DFT results

Within r2SCAN+rVV10, an F atom (bonded to Si, and to Ti of the surface; one of 2 alike) of intact adsorbed SiF4 on bare (101) surface of anatase TiO2 (adsorption density 0.86 nm⁻²) (remark: at best metastable, as a reacted form is lower) is found to have a bond length F-Si of 1.72 Å, a bond length F-Ti (to the surface) of 2.10 Å and a height above the adsorbate-free surface's top heavy atom of 1.2 Å.